Simulation summary

a collision-limit estimate on ωB97M-V//PBE0-D3(BJ) with Lindemann falloff gives the gas-phase reaction Si(CH3)3(N(C(CH3)(NCH3))(CH3)) → Si(CH3)3(N(C(CH3)(N))(CH3)) + CH3 (remark: not checked against measurements) a log10 of the upper-bound first-order rate constant (s⁻¹) at 300 °C under 100 Pa of N₂ of -10.5.
r²SCAN with half a core hole gives an O atom (of a hydroxyl; neighbours Ga at 1.95 Å (which has 4 O), Zn at 2.01 Å (4 O), In at 2.35 Å (5 O); H at 0.981 Å; 0.98 Å from the defect) at interstitial H (charge +1; as a hydroxyl; nearest metals Ga at 2.5 Å, Zn at 2.6 Å, Zn at 2.6 Å, Ga at 2.7 Å and In at 2.7 Å) in non-crystalline In–Ga–Zn oxide with [In]:[Ga]:[Zn] = 1:1:2 (remark: such values missed their lab check; a learned potential made the glass) an O K-edge XAS onset shift vs. the same atom in the defect-free structure of 2.44 eV and an O K-edge XAS centroid shift vs. the same atom in the defect-free structure of 1.33 eV.
r²SCAN+rVV10 gives a Hf atom (bonded to 4 Cl, and to O and F of the surface) of intact adsorbed HfCl4 on fluorinated monoclinic HfO2(001), with 7.6 bridging F per nm² (coverage 0.95 per nm²) (remark: one of several forms of this termination; the surface is metastable, as it has a lower form) a length of the shortest hafnium–chlorine bond of 2.30 Å, a Hf-Cl bond length (max) of 2.51 Å, a d(Hf–O_surf) of 2.06 Å, a d(Hf–F_surf) of 2.49 Å and a vertical distance above the highest heavy atom of the adsorbate-free surface of 1.7 Å.
r²SCAN+rVV10 predicts that one Au atom on free-standing pristine monolayer 1T-SnS2 (at the transition state for passing through) has a distance from the sheet's mid-plane of 0.11 Å, an Au Bader charge of -0.06 e, a nearest-neighbor Au–S distance of 2.35 Å, a nearest-neighbor Au–Sn distance of 2.57 Å and an energy required to deform the sheet of 3.31 eV.
HSE06 ΔSCF on r²SCAN+rVV10 geometries gives a Cl atom (bonded to Ge of the surface) of reacted ClF3 (split into Cl (on Ge) and 3 × F (on Ge)) on clean Ge(100)-p(2×2) with buckled dimers (adsorbed at a surface density of 0.78 × 10¹⁴ per cm²) (remark: other products may be lower) a Cl 2p3/2 core-level binding energy (CLBE, from the surface's pre-adsorption vacuum level, aligned to one measured peak) of 203.00 eV.
ωB97X-D3(BJ) gives the abstraction reaction ScBr₃ + SiH₃ → ScBr₂ + SiH₃Br in the gas phase a ΔSr(T = 298 K, P = 1 bar) of -3.8 J/(mol K) and a change in zero-point energy on reaction of 8.8 kJ/mol.
RPBE//rev-vdW-DF2 gives NH₃(ad) on a Rh(111) slab preloaded with 1.9 C5H4Et groups per nm² (in-plane cell area 1.57 nm²) (remark: the same calculation in rev-vdW-DF2 missed its lab check on clean surfaces) a ΔE_ads (negative for stable adsorption) of -0.04 eV.
HSE06 hybrid DFT gives the H-Li pair (Hᵢ–Li_Zn) in ZnGaInO₄ (space group P2/m) (Ga and Zn ordered in rows, charge +1, spin 1/2, about C1 symmetry, nucleus: Li with 1 H at 1.82 Å and 5 O at 1.85 to 2.21 Å, part of the defect, 2.01 Å from the atom with the most spin) a ⁷Li isotropic hyperfine coupling constant of -3.15 MHz, an anisotropic ⁷Li hyperfine constant b (A∥ = a + 2b) of 2.47 MHz, a ⁷Li quadrupolar coupling constant CQ of -0.20 MHz, a ηQ of 0.44, a ∫(ρ↑ − ρ↓) dV over the atom's Voronoi cell of -0.005 electrons and a PAW-sphere p spin population of the atom of -0.001 electrons.
rev-vdW-DF2//r²SCAN+rVV10 predicts that the reaction O-H* + O-Hf(NEt2)3* → (O)2Hf(NEt2)2* + HNEt2 (later ligand exchange; following O-H* + Hf(NEt2)4 → O-Hf(NEt2)3* + HNEt2; the grafted Hf is bonded to one O of the surface) on non-crystalline SiO₂ with 4.1 surface OH per nm² (A = 1.45 nm² per surface cell) (remark: not checked against measurements; one patch of a glass that a learned potential made) has a reaction energy to the separated products at the best site found of -0.16 eV.
rev-vdW-DF2 predicts that the dissociation of adsorbed SiH₃F into adsorbed SiH₃ and F on Ir(211) (remark: this method missed its lab check; the path may rise further; it probably has a faster way to split; only an estimate, as no saddle converged; a reactant or product has no intact minimum; further bonds break past the saddle) has an Ea from the adsorbed reactant of 0.16 eV and a transition-state level on the energy profile, with the gas-phase reactant as zero of -0.17 eV.
ωB97M-V//ωB97X-D3(BJ) gives the gas-phase dissociation Zr(OMe)3(SMe)⁻ → Zr(OMe)3⁻ + SMe (remark: not checked against measurements; the ion is at best metastable; a dipole-bound anion wouldn't show in this basis) an energy of dissociation at 0 K of 3.27 eV.
RPBE on r²SCAN geometries predicts that Cu on N's site in Ta4N5 (space group I4/m) (the lowest of the inequivalent sites, rich limits set by the pure elements or spontaneous vacancies, ignoring other compounds) (remark: not checked against measurements) has an E_sol(Cu), Ta-rich, μ_Cu = E_bulk(Cu) of 1.65 eV and an E_sol(Cu), N-rich, μ_Cu = E_bulk(Cu) of 3.06 eV.
RPBE ΔSCF on r²SCAN+rVV10 geometries gives a C atom (bonded to 3 H and C; C-C 1.52 Å) of gaseous (2,4-dimethylpentadienyl)(ethylcyclopentadienyl)ruthenium (Ru(EtCp)(dmpd)) (isolated, in vacuum) (remark: its lab check passed, but lacked some of these elements) an EB(C 1s) (E_vac = 0, calibrated to one experimental line) of 290.18 eV and a C 1s XPS peak shift in binding energy, referenced to C with 4 bonded H neighbours in CH₄ vapour of -0.66 eV.
r²SCAN+rVV10 gives C at the S position in molybdenite (MoS₂) (space group P6₃/mmc) a Bader charge of the C atom in charge state 0 of -0.92 e and a Bader charge of the C atom in charge state -1 of -0.96 e.
transition-state theory on r²SCAN+rVV10 predicts that the reaction OH* + phenol → OPh* + H2O on non-crystalline Al₂O₃ with 7.2 surface OH groups per square nanometer (lateral cell area 1.11 nm², under 10 Pa of gas) (remark: this method missed its lab check on sticking probabilities; includes a surface proton's move; one patch of a glass that a learned potential made; the slab has a lower form) has an Arrhenius activation energy referenced to the adsorbed state at 250 °C of 0.76 eV, a log10 of the attempt frequency for reaction from the adsorbed state in s⁻¹ at 250 °C of 12.6 and a log10 of the first-order rate constant for reaction of the adsorbed species, in s⁻¹, at 250 °C of 5.2.
rev-vdW-DF2//r²SCAN+rVV10 gives the etch step (*Si)SiCl3 + HCl(g) → *SiH + SiCl4(g) (HCl breaking the last Si-Si back bond; once the site has reacted with 2 Cl2) on dimer-reconstructed Si(100)-(2×1) surface with each dimer atom capped by one Cl (surface area of 1.18 nm² per cell) (remark: not checked against measurements; includes the strain of a crowded layer) an adsorption energy E_ads prior to reaction, with negative values for exothermic adsorption of -0.19 eV and a ΔE (separated reactants → separated products) of -2.74 eV.
r²SCAN+rVV10 gives w-Al₀.₇₅Sc₀.₂₅N with 18.8% Ti and 6.25% compensating vacancies on the cation sublattice (stress-free, Al₂₄Sc₁₂Ti₉N₄₈ SQS supercell, one configuration) a unit-cell volume per cation site of 22.59 Å3, a lattice parameter ratio c/a of 1.416 and a mean internal coordinate u of 0.4313.
r²SCAN+rVV10 predicts that the reaction Ru(EtCp)2 → C14H17Ru* + H* (by C-H scission; Ru(EtCp)2 = bis(ethylcyclopentadienyl)ruthenium) at a full inhibitor layer of 3-hexyne (bound by hexyne → C6H9* + ½ H2; 3.3 per nm²), less one molecule per cell, on pristine Mo(110) (A = 1.54 nm² per cell) has a transition-state Bader charge of the reacting C atom of -0.27 e and a transition-state Bader charge of the reacting H atom of -0.21 e.
B3LYP-D4/C-PCM predicts that the first intermediate in the aqueous oxidation of the Ge-Si bond of GeH(GeH3)(SiH3)-SiH3 (a cluster model of SiGe) by HO2⁻ (3 further explicit waters, etchant at 1 mol/L, multistep oxidation; at this point: with the bond whole) has a Ge–Si(leaving group) distance of 2.638 Å.
r2SCAN meta-GGA gives P occupying Al sites at the (211) twin boundary of θ-CuAl₂ (one impurity atom per 0.74 nm²) (remark: not checked against measurements; a lower, rearranged form isn't counted) a Rice-Wang ΔW_sep per solute, no solute migration to a better surface site after cleavage (< 0 embrittling) of -0.25 eV, a W_sep(segregated) − W_sep(clean), as-cleaved solute position of -0.05 J m⁻² and a solute segregation energy to the free surface of CuAl₂, substitutional bulk reference, no migration to another surface site after cleavage (negative favours segregation) of -0.58 eV.
r²SCAN+rVV10 gives methoxo(methyl)bis(methylcyclopentadienyl)hafnium adsorbed on a full inhibitor layer of acetylacetone (enol) (bound by Hacac + NH2* → C5H7O2* + NH3; 3.4 per nm²), less one molecule per cell, on amorphous Si₃N₄ with 4.3×10¹⁴ cm⁻² NH₂ and 4.3×10¹⁴ cm⁻² NH (A = 1.16 nm² per cell) (remark: not checked against measurements; one patch of a glass that a learned potential made; the slab has a lower form) a molecular adsorption energy, E(surface + molecule) − E(surface) − E(molecule) of -0.91 eV.
DFT (PBEsol) predicts that wurtzite Al₀.₇₅Sc₀.₂₅N containing 8.33 at.% lutetium relative to total cations (stress-free, Al₃₂Sc₁₂Lu₄N₄₈ SQS supercell, one configuration) (remark: the same calculation in r2SCAN+rVV10 missed its lab check) has an optical dielectric constant normal to the c-axis of 5.44 and an extraordinary component of the high-frequency dielectric tensor, E ∥ c of 5.71.
RPBE//rev-vdW-DF2 predicts that the reaction cyclo[CH(SiH)CHCHCHCH]* → cyclo[CH(Si)CHCHCHCH]* + H* on Si-terminated TiSi(210) (axes b < c < a) has an Ea from the adsorbed reactant of 0.65 eV.
B2GP-PLYP-D3(BJ)//ωB97X-D3(BJ) gives the gas-phase ion-pair formation e⁻ + SnMe2Br → SnMeBr⁺ + CH3⁻ + e⁻ (remark: not checked against measurements) a reaction threshold energy from thermochemistry at 0 K of 9.74 eV.